Calculations on TlSn2MoF8 (space group P-1) with r²SCAN+U yield a CBM effective mass of 0.68 m0.

With r²SCAN+rVV10, we obtain for CsNa2Cd2Cl7 (space group No. 139) a CBM effective mass of 0.50 m0.

Calculations on La3MnWO6S3 (space group P63/m) with r²SCAN yield a CBM effective mass of 32.00 m0.

With r²SCAN+rVV10, we obtain for Sr6Bi2SbN (space group No. 14) a CBM effective mass of 0.14 m0.